Computed values

Mn₂SiSe₄ olivine, absolute temperature 600 K by r²SCAN -> lattice thermal conductivity within one 100 nm grain (a) 0.70 W/(m K), lattice thermal conductivity within one 100 nm grain (b) 0.84 W/(m K), lattice thermal conductivity within one 100 nm grain (c) 1.2 W/(m K)